Computed values

alpha″-Fe8N by r2SCAN => crystal density 7.58 g/cm^3, energy relative to competing phases -27 meV per atom, cohesive energy 4.74 eV/atom, density of states at the Fermi energy 0.36 per eV per atom; vs measured: density = 7.5 g/cm³ (x-ray density)
Na2BSO4F3 [#2], (100) face by r2SCAN => specific surface energy 0.21 J/m2